| Formula | Symmetry | Method | ΔEf [eV atom⁻¹] |
|---|---|---|---|
| half-Heusler lithium zinc arsenide | F-43m | r2SCAN+rVV10 | -0.61 |